compound	space group	method	incompressibility [GPa]
Y11GeW12O48	P1	r2SCAN+U	107
Al1 N6 Pa2 Ta1	P2_1/c	r²SCAN	241